With B3LYP-D4/C-PCM with no outer waters, we obtain for [Y(C₂HO₄)(H₂O)₆]2+ in water (square antiprismatic, singlet, ligand bound by 2 carboxyl O, protonated at carboxyl O; ligand, in any protonation state: oxalate) a shortest bond length from Y to the ligand's carboxyl O of 2.336 Å, a longest bond length from Y to the ligand's carboxyl O of 2.467 Å, a shortest bond length from Y to water of 2.383 Å and a longest bond length from Y to water of 2.412 Å.